First-principles data

Q: What does r2SCAN give for TlPbBr3 (Pnma)?
A: The orientationally averaged effective hole mass (harmonic average) is 0.758 m₀.

Task: estimate the r2SCAN result for Mg2LaTaO6 (R3).
Answer: orientationally averaged effective hole mass (harmonic average) 1.671 m₀, shear modulus (VRH average) 67.94 GPa, Hill Young's modulus E_H 174.0 GPa, elastic constant C11 257.2 GPa and elastic constant C12 107.2 GPa

Q: What does HSE06 give for TeSe3O8 (C2) (remark: doubtful)?
A: The orientationally averaged effective hole mass (harmonic average) is 3.288 m₀.

Task: estimate the AK13 result for SrYCuS2Se (Cmcm).
Answer: orientationally averaged effective hole mass (harmonic average) 0.979 m₀